First-principles data

1. amorphous Al₂O₃ surface with an OH density of 7.2 nm⁻², Mo(CO)6 adsorbed on a full inhibitor layer of methanesulfonic acid (bound by MeSO3H + OH* → CH3SO3* + H2O; 3.6 per nm²), less one molecule per cell,, supercell area of 1.11 nm²: transition-state theory on optB88-vdW//r2SCAN+rVV10 (remark: not checked against measurements; one patch of a glass that a learned potential made; the slab has a lower form; with estimated vibrations) Ea(molecular desorption, 250 °C) in the Arrhenius rate law 0.72 eV, log10 of the molecular desorption rate constant in s⁻¹ at 150 °C 7.8, log10 of the molecular desorption rate constant in s⁻¹ at 250 °C 9.5, log10 of the molecular desorption rate constant in s⁻¹ at 350 °C 10.6
2. amorphous WO3 with 4.1 OH per nm² (a model of tungsten's native oxide), (cyclopentadienyl)trimethoxohafnium adsorbed, 1.46 nm² cell: transition-state theory on rev-vdW-DF2//r2SCAN+rVV10 (remark: not checked against measurements; a structure isn't fully relaxed; one patch of a glass that a learned potential made; the adsorbed molecule has a nearly broken bond) Ea(molecular desorption, 250 °C) in the Arrhenius rate law 1.50 eV, log10 of the molecular desorption rate constant in s⁻¹ at 150 °C 4.9, log10 of the molecular desorption rate constant in s⁻¹ at 250 °C 8.4, log10 of the molecular desorption rate constant in s⁻¹ at 350 °C 10.7, log10 of the molecular desorption rate constant in s⁻¹ at 450 °C 12.3
3. dehydrated a-SiO₂ (1.4 free OH nm⁻², strained and exposed Si), (cyclopentadienyl)tris(dimethylamido)hafnium adsorbed, supercell area of 1.45 nm²: transition-state theory on r2SCAN+rVV10 (remark: not checked against measurements; one patch of a glass that a learned potential made; the adsorbed molecule has a nearly broken bond; the slab has a lower form) Ea(molecular desorption, 250 °C) in the Arrhenius rate law 3.36 eV, log10(ν_des / s⁻¹) for desorption of the intact molecule at 250 °C 23.2, log10 of the molecular desorption rate constant in s⁻¹ at 150 °C -16.8, log10 of the molecular desorption rate constant in s⁻¹ at 250 °C -9.1, log10 of the molecular desorption rate constant in s⁻¹ at 350 °C -3.9, log10 of the molecular desorption rate constant in s⁻¹ at 450 °C -0.2
4. amorphous Ta2O5 with 4.7 OH per nm², H2O adsorbed on a full inhibitor layer of butylphosphonic acid (bound by BuPO3H2 + OH* → PC4H10O3* + H2O; 4.7 per nm²), 1.27 nm² cell: transition-state theory on r2SCAN+rVV10 (remark: this method missed its lab check on layers' densities and losses; one patch of a glass that a learned potential made; the reference surface relaxed to a lower form; the slab has a lower form) Ea(molecular desorption, 250 °C) in the Arrhenius rate law 0.53 eV, log10(ν_des / s⁻¹) for desorption of the intact molecule at 250 °C 15.9, log10 of the molecular desorption rate constant in s⁻¹ at 150 °C 9.5, log10 of the molecular desorption rate constant in s⁻¹ at 250 °C 10.8, log10 of the molecular desorption rate constant in s⁻¹ at 350 °C 11.6, log10 of the molecular desorption rate constant in s⁻¹ at 450 °C 12.1
5. clean TiN (100) facet, MoCl5 adsorbed on a full inhibitor layer of 1,3-dimethylimidazol-2-ylidene (bound by IMe → C5H7N2* + ½ H2; 3.4 per nm²), less one molecule per cell,, supercell area of 1.78 nm²: transition-state theory on optB88-vdW//r2SCAN+rVV10 (remark: not checked against measurements; its electronic state is in doubt; with estimated vibrations) Ea(molecular desorption, 400 °C) in the Arrhenius rate law 5.24 eV, log10 of the molecular desorption rate constant in s⁻¹ at 250 °C -31.3, log10 of the molecular desorption rate constant in s⁻¹ at 400 °C -20.0, log10 of the molecular desorption rate constant in s⁻¹ at 550 °C -12.8
6. a-Si₃N₄ slab terminated by NH₂ (4.3 nm⁻²) and NH (4.3 nm⁻²), tetrakis(dimethylamido)titanium adsorbed on a full inhibitor layer of acetic acid (bound by AcOH + NH2* → C2H3O2* + NH3; 4.3 per nm²), less one molecule per cell,, supercell area of 1.16 nm²: transition-state theory on HSE06-D3(BJ)//r2SCAN+rVV10 (remark: not checked against measurements; one patch of a glass that a learned potential made; the slab has a lower form; with estimated vibrations) Ea(molecular desorption, 250 °C) in the Arrhenius rate law 0.77 eV, log10 of the molecular desorption rate constant in s⁻¹ at 150 °C 9.7, log10 of the molecular desorption rate constant in s⁻¹ at 250 °C 11.5, log10 of the molecular desorption rate constant in s⁻¹ at 350 °C 12.6
7. amorphous HfO2 with 6.7 OH per nm², dichlorobis(cyclopentadienyl)hafnium adsorbed on a full inhibitor layer of (dimethylamino)trimethylsilane (bound by SiMe3(NMe2) + H* → SiC3H9* + C2H7N; 2.5 per nm²), 1.19 nm² cell: transition-state theory on rev-vdW-DF2//r2SCAN+rVV10 (remark: not checked against measurements; one patch of a glass that a learned potential made; with estimated vibrations) Ea(molecular desorption, 250 °C) in the Arrhenius rate law 0.55 eV, log10 of the molecular desorption rate constant in s⁻¹ at 150 °C 11.1, log10 of the molecular desorption rate constant in s⁻¹ at 250 °C 12.3
8. bare (110) face of molybdenum, MoCl5 adsorbed on a full inhibitor layer of 1,2,4-triazole (bound by triazole → C2H3N3*; 2.6 per nm²), supercell area of 1.54 nm²: transition-state theory on r2SCAN+rVV10 (remark: not checked against measurements; with estimated vibrations) Ea(molecular desorption, 400 °C) in the Arrhenius rate law 2.69 eV, log10(ν_des / s⁻¹) for desorption of the intact molecule at 400 °C 18.1, log10 of the molecular desorption rate constant in s⁻¹ at 250 °C -7.9, log10 of the molecular desorption rate constant in s⁻¹ at 400 °C -2.1, log10 of the molecular desorption rate constant in s⁻¹ at 550 °C 1.6
9. bare (111) face of copper, H2O adsorbed on a full inhibitor layer of HCOOH (bound by HCOOH → CHO2* + ½ H2; 6.7 per nm²), supercell area of 1.48 nm²: transition-state theory on r2SCAN+rVV10 (remark: this method missed its lab check on layers' densities and losses; includes a rearrangement of the surface) Ea(molecular desorption, 250 °C) in the Arrhenius rate law 0.60 eV, log10(ν_des / s⁻¹) for desorption of the intact molecule at 250 °C 17.1, log10 of the molecular desorption rate constant in s⁻¹ at 150 °C 10.0, log10 of the molecular desorption rate constant in s⁻¹ at 250 °C 11.4, log10 of the molecular desorption rate constant in s⁻¹ at 350 °C 12.3, log10 of the molecular desorption rate constant in s⁻¹ at 450 °C 12.9
10. bare (0001) face of ruthenium, MoCl5 adsorbed on a full inhibitor layer of acetic acid (bound by AcOH → C2H3O2* + ½ H2; 7.6 per nm²), supercell area of 1.57 nm²: transition-state theory on r2SCAN+rVV10 (remark: not checked against measurements; each molecule is taken to wait as the bound ion; the adsorbed precursor is ionized, so this holds only at about one per cell; with estimated vibrations) Ea(molecular desorption, 400 °C) in the Arrhenius rate law 1.52 eV, log10(ν_des / s⁻¹) for desorption of the intact molecule at 400 °C 16.8, log10 of the molecular desorption rate constant in s⁻¹ at 250 °C 2.2, log10 of the molecular desorption rate constant in s⁻¹ at 400 °C 5.5, log10 of the molecular desorption rate constant in s⁻¹ at 550 °C 7.6
11. bare (110) face of tungsten, tetrakis(dimethylamido)molybdenum adsorbed on a full inhibitor layer of butanethiol (bound by BuSH → C4H9* + S* + ½ H2; 2.7 per nm²), less one molecule per cell,, supercell area of 1.48 nm²: transition-state theory on optB88-vdW//r2SCAN+rVV10 (remark: not checked against measurements; it binds more strongly between the inhibitors; its electronic state is in doubt; rates may be too high at low temperature; with estimated vibrations) Ea(molecular desorption, 250 °C) in the Arrhenius rate law 1.28 eV, log10 of the molecular desorption rate constant in s⁻¹ at 150 °C 3.4, log10 of the molecular desorption rate constant in s⁻¹ at 250 °C 6.3, log10 of the molecular desorption rate constant in s⁻¹ at 350 °C 8.3
12. clean Ge(100)-p(2×2) with buckled dimers, GeCl4 adsorbed, supercell area of 1.28 nm²: transition-state theory on r2SCAN+rVV10 Ea(molecular desorption, 250 °C) in the Arrhenius rate law 0.36 eV, log10(ν_des / s⁻¹) for desorption of the intact molecule at 250 °C 15.7, log10 of the molecular desorption rate constant in s⁻¹ at 150 °C 11.5, log10 of the molecular desorption rate constant in s⁻¹ at 250 °C 12.3, log10 of the molecular desorption rate constant in s⁻¹ at 350 °C 12.8